UOs2 (space group P63/mmc)
functional: GGA-PBEsol
heat of formation: -0.03 eV atom⁻¹

Ca3Cu4Ga4 (space group I-43m), Zn incorporated on the Cu sublattice (ZnCu), 1 out of 16
functional: HSE06 hybrid DFT
density of states N(E) averaged over approximately E_F ± 0.4 eV: 0.355 states/eV per atom

triiron silicide(0001) surface (space group P63/mmc), t_film = 6.1 Å
functional: HSEsol
calculated energy band gap: 0.00 eV
expt.: bulk Fe3Si (Fm-3m): band gap 0 eV (metallic, no gap)

MnNi5 (space group Cmmm)
functional: HSEsol
total magnetic moment per atom: 1.24 μB/atom